Computed values

At the rev-vdW-DF2//r2SCAN+rVV10 level, tetrakis(dimethylamido)hafnium adsorbed on a full inhibitor layer of 2,2,6,6-tetramethyl-3,5-heptanedione (enol) (bound by Hthd + NH2* → C11H19O2* + NH3; 1.7 per nm²), less one molecule per cell, on amorphous Si3N4, surface groups: 4.3 NH2/nm² + 4.3 NH/nm² (1.16 nm² cell) (remark: not checked against measurements; one patch of a glass that a learned potential made; the reference layer relaxed to a lower form; the slab has a lower form) shows an energy of molecular adsorption, with negative values meaning bound of -0.93 eV.
At the LAK on r2SCAN geometries level, an In atom (bonded to 5 O; 2.14 Å from the defect) at an O vacancy (charge +2; the missing O was bonded to 4 In; nearest metals In at 2.1 Å, In at 2.2 Å, In at 2.3 Å, In at 2.7 Å and In at 3.5 Å) in amorphous-phase In2O3 (remark: such values missed their lab check, which had only other elements; a learned potential made the glass; the structure isn't a minimum in HSE06; includes a lasting rearrangement of the glass) shows a ¹¹⁵In C_Q of -173 MHz.
According to HSE06 + Boltzmann transport with a constant mean free path, tetragonal AuTl2 [I4/mcm] (r2SCAN structure) (remark: the same calculation in r2SCAN missed its lab check) has a Hall carrier density at 295 K from the absolute value of the average Hall coefficient of 2.97 ×10²² cm⁻³ and a Hall mobility μH at 295 K per nanometer of mean free path of 1.32 cm2/V·s.
At the scalar-relativistic r2SCAN level, an isolated system of one neutral rubidium atom and one neutral indium atom (lowest electronic state found, classical scattering by the repulsive part of the potential, by centre-of-mass energy) (remark: not checked against measurements) shows a cross section for momentum transfer at an energy of 100 eV of 5.19 Å², a cross section for momentum transfer at an energy of 300 eV of 3.20 Å², a cross section for momentum transfer at an energy of 1000 eV of 1.79 Å² and a cross section for momentum transfer at an energy of 3000 eV of 0.937 Å².
At the DFT-r2SCAN level, Na_i in low quartz (SiO2) (net spin 0 μB at charge +1 and 1 μB at charge 0) (remark: one charge is never the lowest (negative U); one vibration describes it poorly; from an extrapolated curve; such barriers missed their lab check, and real ones can be far lower) shows a classical electron capture barrier at charge +1 from the configuration coordinate diagram of 0.77 eV, a nonradiative electron capture barrier in the Marcus approximation, charge state +1 before capture of 0.71 eV and a hole capture barrier from Marcus theory (initial charge state 0) of 0.78 eV.
According to DFT-r2SCAN, an O atom (neighbours Ga at 1.86 Å (which has 4 O), Ga at 1.90 Å (4 O), Ga at 1.92 Å (4 O); 2.61 Å from the defect) at an O vacancy (charge 0; the missing O was bonded to 2 In and 1 Ga; nearest metals In at 1.6 Å, In at 1.8 Å, Ga at 2.2 Å, Ga at 3.6 Å and Ga at 3.7 Å) in amorphous In-Ga oxide (In:Ga = 1:1) (remark: such values missed their lab check; a learned potential made the glass) has a nuclear quadrupole coupling constant C_Q of ¹⁷O of 5.49 MHz and an asymmetry parameter η of the electric field gradient tensor of 0.18.
At the r2SCAN+rVV10 level, aluminum–gadolinium co-doped tetragonal HfO2 (P42/nmc), on 3.12% and 3.12% of cation sites respectively, with 1.56% of O sites vacant as compensation (stress-free, one quasi-random Hf30AlGdO63 cell) (remark: not checked against measurements; the tetragonal cell is distorted, and is tetragonal only on average) shows a short lattice constant of the pseudocubic cell of 5.064 Å, an intermediate pseudocubic lattice parameter of 5.071 Å and a longest cell edge in the pseudocubic setting of 5.185 Å.
According to RPBE on r2SCAN+rVV10 geometries, a (001)-oriented SrRuO3/P4mm-PbTiO3/SrRuO3 heterostructure with RuO2-terminated electrodes under short-circuit boundary conditions (17 cation planes thick, ending in PbO, cubic perovskite SrRuO3 strained to fit the film, abrupt single-domain model, with Ba in place of all the outermost cations at its top interface) (remark: not checked against measurements; carriers spilled into the film in r2SCAN+rVV10, so barriers and fields reflect a pinned band edge, not the interface; sensitive to spin; a band edge is near the Fermi level in r2SCAN+rVV10, so carriers may spill into the film) has a ΦBn(P↑) − ΦBn(P↓), averaged over both interfaces of -0.33 eV.
At the DFT-HSE06 level, a Ga dangling bond (backed by two As and one O) with Mg in place of the Ga near the interface of Al2O3 on Ga-terminated GaAs(001) (0.7 Å into the GaAs from interface 1, the upper cation-terminated (001) face of GaAs against Al2O3) (remark: one site in one model; shallow levels aren't counted; the defect moves or rebonds away from this site) shows a stable charge state at the VBM of GaAs of 2 e and a most stable defect charge when the Fermi energy is at the bottom of the GaAs conduction band of 0.00 e.
At the HSE06 on r2SCAN+rVV10 geometries level, TiO2:Sc (rutile, 2 Sc_Ti + 1 V_O in 8 f.u.) (lowest arrangement found, (101) film clamped to the lattice of MoO2, space group P1) (remark: not checked against measurements) shows a calculated band-gap energy of 3.99 eV.
At the HSE06 on r2SCAN geometries level, an In atom (with a share of the trapped electrons; neighbours O at 2.12, 2.19, 2.39 and 2.42 Å; nearest metal In at 3.10 Å; 1.85 Å from the defect) at an O vacancy (charge 0; the missing O was bonded to 3 In; nearest metals In at 1.8 Å, In at 1.9 Å, In at 2.5 Å, In at 3.2 Å and Zn at 3.5 Å) in amorphous InGaZnO_x (In/Ga/Zn molar ratio 2/1/2) (remark: such values missed their lab check, which had only other elements; a learned potential made the glass) shows a ¹¹⁵In C_Q of 273 MHz and an asymmetry parameter η of the electric field gradient tensor of 0.33.
At the DFT-HSE06 level, Cu_i in tetragonal PbTiO3 (remark: a lower state may be missing; this method missed its lab check on levels) shows a ZPL (h⁺ capture at q = +1) of 1.79 eV, a relaxation energy for hole capture in charge state +1 of 1.42 eV, an average phonon energy for hole capture in charge state +1 of 45 meV and a classical barrier ΔEb for non-radiative hole capture in the +1 charge state of 0.02 eV.
According to transition-state theory on RPBE//r2SCAN+rVV10, the reaction O-H* + O-Hf(OMe)3* → (O)2Hf(OMe)2* + MeOH (later ligand exchange; following O-H* + Hf(OMe)4 → O-Hf(OMe)3* + MeOH; the grafted Hf is bonded to two O of the surface) on hydroxylated monoclinic HfO2(-111), with 2.3 terminal OH and 2.3 bridging OH per nm² (1.31 nm² cell) (remark: r2SCAN+rVV10 missed its lab check on barriers; the products lie above the transition state) has a lg(k/s⁻¹) at 100 °C of -14.9, a lg(k/s⁻¹) at 200 °C of -9.3, a lg(k/s⁻¹) at 300 °C of -5.6 and a lg(k/s⁻¹) at 400 °C of -3.0.
According to CCSD(T)//ωB97X-D3(BJ), NH2⁻ formation from gaseous Si(NH2)2 by electron-induced ion-pair dissociation, leaving Si(NH2)⁺ (remark: not checked against measurements) has a thermochemical threshold at 0 K of 10.36 eV.
According to a collision-limit estimate on ωB97M(2)//PBE0-D3(BJ), the gas-phase reaction HfPhCl3 → HfCl3 + Ph (remark: not checked against measurements) has a log10 of an upper bound on the high-pressure rate constant in s⁻¹ at 200 °C of -22.5, a log10 of an upper bound on the high-pressure rate constant in s⁻¹ at 300 °C of -15.3 and a log10 of an upper bound on the high-pressure rate constant in s⁻¹ at 400 °C of -10.3.
According to DD-PBE0, H interstitial in amorphous In-Ga-Zn-O (In:Ga:Zn = 3:1:2) (remark: a learned potential made the glass; leaves out levels buried in the valence band) has a standard deviation across sites of the occupied Kohn–Sham hydrogen level, in the -1 charge state of 0.20 eV.